Calculations on an O atom (bonded to 1 In, 1 Ga and 2 Zn; 3.92 Å from the defect) at an O vacancy (charge +2; the missing O was bonded to 1 Ga and 2 Zn; nearest metals Zn at 2.0 Å, Ga at 2.1 Å, Zn at 2.3 Å, In at 3.5 Å and Ga at 3.6 Å) in amorphous In-Ga-Zn oxide (In:Ga:Zn = 4:2:3) with LAK on r2SCAN geometries (remark: such values missed their lab check; a learned potential made the glass) yield a ¹⁷O quadrupolar coupling constant C_Q of -2.40 MHz.

With DFT-r2SCAN, we obtain for an O atom (bonded to 3 In and 1 Ga; to 2 In and 1 Ga without the defect; 3.99 Å from the defect) at interstitial H (charge -1; as H on metal; nearest metals In at 1.8 Å, In at 1.9 Å, Ga at 2.8 Å, Ga at 3.2 Å and In at 3.5 Å) in a-In-Ga-O (cation ratio In:Ga = 3:1) (remark: such values missed their lab check; a learned potential made the glass; usually not the lowest form at this charge; the sign means little, as η is near 1) a ¹⁷O quadrupolar coupling constant C_Q of -2.55 MHz and a quadrupole asymmetry parameter η of 1.

Calculations on an O atom (bonded to 1 In, 1 Ga and 1 Zn; 3.16 Å from the defect) at an O vacancy holding one H (charge -1; as H on metal; the missing O was bonded to 2 In and 2 Zn; nearest metals In at 2.0 Å, Zn at 2.0 Å, In at 2.5 Å, Zn at 2.8 Å and Ga at 3.6 Å) in amorphous InGaZnO4 with DFT-r2SCAN (remark: such values missed their lab check; a learned potential made the glass; it may ionize in a larger cell; metals trap two of the electrons, and in HSE06 such forms are almost never as stable as charge +1) yield a ¹⁷O quadrupolar coupling constant C_Q of 4.91 MHz and a quadrupole asymmetry parameter η of 0.35.

Calculations on an O atom (bonded to 5 Zn; to 1 In and 3 Zn without the defect; 2.54 Å from the defect) at interstitial H (charge -1; as H on metal; nearest metals Zn at 1.7 Å, Zn at 1.9 Å, In at 2.5 Å, Zn at 2.6 Å and Zn at 2.7 Å) in a-In-Zn-O (cation ratio In:Zn = 1:5) with HSE06 on r2SCAN geometries (remark: such values missed their lab check; a learned potential made the glass; usually not the lowest form at this charge; the sign means little, as η is near 1) yield a ¹⁷O quadrupolar coupling constant C_Q of -1.06 MHz.

With DFT-r2SCAN, we obtain for an O atom (bonded to 1 In, 1 Ga and 1 Zn; 3.91 Å from the defect) at an O vacancy (charge 0; the missing O was bonded to 1 In, 1 Ga and 1 Zn; nearest metals Ga at 1.4 Å, In at 1.8 Å, Zn at 2.4 Å, Zn at 3.2 Å and Zn at 3.3 Å) in a-In–Ga–Zn–O with cation ratio In:Ga:Zn = 1:1:2 (remark: such values missed their lab check; a learned potential made the glass) a ¹⁷O quadrupolar coupling constant C_Q of 5.38 MHz and a quadrupole asymmetry parameter η of 0.61.

With HSE06 on r2SCAN geometries, we obtain for an O atom (bonded to 3 In and 1 Ga at 1.84 to 2.46 Å) in a-In–Ga–Zn–O with cation ratio In:Ga:Zn = 4:1:1 (defect-free, quenched sample 2) (remark: such values missed their lab check; a learned potential made the glass) a ¹⁷O quadrupolar coupling constant C_Q of 1.86 MHz.

With r2SCAN with semicore states, we obtain for an O atom (bonded to 4 In at 2.15 to 2.22 Å) (the 3rd highest in coupling of 3 such) in amorphous In-Ga-Zn oxide (In:Ga:Zn = 5:1:3) (defect-free, quenched sample 1) (remark: such values missed their lab check; a learned potential made the glass) a ¹⁷O quadrupolar coupling constant C_Q of -2.40 MHz.

Calculations on an O atom (bonded to 1 Ga and 2 Zn; 3.28 Å from the defect) at an O vacancy holding two H (charge 0; as two H on metals; the missing O was bonded to 2 Ga and 1 Zn; nearest metals Ga at 1.8 Å, Zn at 2.0 Å, Zn at 2.5 Å, Zn at 2.6 Å and Zn at 3.5 Å) in a-Ga-Zn-O (cation ratio Ga:Zn = 1:2) with LAK on r2SCAN geometries (remark: such values missed their lab check; a learned potential made the glass; includes a lasting rearrangement of the glass) yield a ¹⁷O quadrupolar coupling constant C_Q of -4.01 MHz.

Calculations on an O atom (bonded to 2 In and 1 Ga; 2.70 Å from the defect) at interstitial H (charge -1; as H on metal; nearest metals Ga at 1.6 Å, Ga at 2.1 Å, Ga at 3.1 Å, In at 3.2 Å and In at 3.2 Å) in a-In–Ga–Zn–O with cation ratio In:Ga:Zn = 3:1:1 with LAK on r2SCAN geometries (remark: such values missed their lab check; a learned potential made the glass; usually not the lowest form at this charge) yield a ¹⁷O quadrupolar coupling constant C_Q of 4.31 MHz.

With DFT-r2SCAN, we obtain for an O atom (bonded to 2 In, 1 Ga and 1 Zn; 3.86 Å from the defect) at interstitial H (charge -1; as a hydroxyl; nearest metals Ga at 2.4 Å, In at 2.6 Å, In at 2.6 Å, In at 2.6 Å and In at 2.9 Å) in amorphous In-Ga-Zn oxide (In:Ga:Zn = 2:2:1) (remark: such values missed their lab check; a learned potential made the glass; it may ionize in a larger cell; metals trap two of the electrons, and in HSE06 such forms are almost never as stable as charge +1) a ¹⁷O quadrupolar coupling constant C_Q of 2.08 MHz and a quadrupole asymmetry parameter η of 0.49.

With LAK on r2SCAN geometries, we obtain for an O atom (bonded to 1 In, 1 Ga and 2 Zn; 3.61 Å from the defect) at an O vacancy holding two H (charge 0; as two H on metals; the missing O was bonded to 1 Ga and 3 Zn; nearest metals Ga at 1.8 Å, Zn at 2.0 Å, Zn at 2.2 Å, Zn at 2.2 Å and Ga at 3.0 Å) in a-In–Ga–Zn–O with cation ratio In:Ga:Zn = 1:3:2 (remark: such values missed their lab check; a learned potential made the glass) a ¹⁷O quadrupolar coupling constant C_Q of -1.71 MHz.

Calculations on an O atom (bonded to 3 In and 1 Zn at 1.99 to 2.33 Å) in amorphous In-Zn oxide (In:Zn = 2:1) (defect-free, quenched sample 1) with LAK on r2SCAN geometries (remark: such values missed their lab check; a learned potential made the glass) yield a ¹⁷O quadrupolar coupling constant C_Q of -3.46 MHz.

Calculations on an O atom (bonded to 3 In and 1 Zn at 1.93 to 2.30 Å) in a-In–Ga–Zn–O with cation ratio In:Ga:Zn = 3:1:2 (defect-free, quenched sample 1) with LAK on r2SCAN geometries (remark: such values missed their lab check; a learned potential made the glass; the sign means little, as η is near 1) yield a ¹⁷O quadrupolar coupling constant C_Q of 1.93 MHz.

Calculations on an O atom (neighbours Zn at 1.93 Å (which has 4 O), Zn at 1.95 Å (3 O), In at 2.06 Å (4 O); 3.0 Å from the defect) at an O vacancy holding one H (charge -1; as H on metal; the missing O was bonded to 1 In, 1 Ga and 1 Zn; nearest metals Ga at 1.8 Å, Zn at 2.1 Å, In at 2.7 Å, In at 3.0 Å and Zn at 3.0 Å) in a-In–Ga–Zn–O with cation ratio In:Ga:Zn = 5:1:6 with DFT-r2SCAN (remark: such values missed their lab check; a learned potential made the glass; it may ionize in a larger cell; metals trap two of the electrons, and in HSE06 such forms are almost never as stable as charge +1; includes a lasting rearrangement of the glass) yield a ¹⁷O quadrupolar coupling constant C_Q of 2.92 MHz and a quadrupole asymmetry parameter η of 0.83.

With HSE06 on r2SCAN geometries, we obtain for an O atom (bonded to 1 In, 1 Ga and 1 Zn at 1.87 to 2.03 Å) in a-In–Ga–Zn–O with cation ratio In:Ga:Zn = 1:2:1 (defect-free, quenched sample 3) (remark: such values missed their lab check; a learned potential made the glass) a ¹⁷O quadrupolar coupling constant C_Q of 4.88 MHz.

Calculations on an O atom (bonded to 1 In and 2 Ga at 1.85 to 2.17 Å) in a-In–Ga–Zn–O with cation ratio In:Ga:Zn = 2:3:1 (defect-free, quenched sample 2) with DFT-r2SCAN (remark: such values missed their lab check; a learned potential made the glass) yield a ¹⁷O quadrupolar coupling constant C_Q of 5.35 MHz and a quadrupole asymmetry parameter η of 0.40.